DFT results

formula  space group  case  functional  result
Rb2N2O3Se2S  Pm  +1.6% biaxial strain in the (001) plane  PBEsol  energy relative to the unstrained cell 0.294 meV/atom; mean in-plane stress, positive in tension 0.257 GPa
PbBaS2  R-3m  -3% uniaxial strain along [11-20]  LDA  calculated band gap 1.64 eV
AlGaO3  R3c  -1% biaxial strain in the (0001) plane  PW91  mean electron mass 0.36 m_e
ThSb2 (thorium diantimonide)  P4/nmm  -  r2SCAN+SOC  energy of formation -0.93 eV/atom